Simulation summary

formula & space group & system & functional & r²SCAN bandgap before the G₀W₀ correction [eV] \\
\hline
Hg$_{2}$Cd$_{2}$ZnTe$_{5}$ & I-4m2 & - & derived from DFT (r2SCAN) & 0.49 \\
AcGaO$_{3}$ & R-3c & - & derived from DFT (r2SCAN) & 3.85 \\
Ag2HgSiSe4 & Pmn21 & start: r²SCAN & derived from DFT (r2SCAN) & 0.43 \\
CuZn$_{2}$InSe$_{4}$ & Cm & - & derived from DFT (r2SCAN) & 0.26 \\
Cu2CdSiSe4 & Pmn21 & - & derived from DFT (r2SCAN) & 0.78 \\
Sr9Cu2Cd4O14 & C2/m & - & derived from DFT (r2SCAN) & 1.75 \\
MgZn$_{2}$Te$_{3}$ & Cc & - & derived from DFT (r2SCAN) & 2.21 \\
Ba$_{2}$LuNbO$_{6}$ & Fm-3m & - & derived from DFT (r2SCAN) & 3.47 \\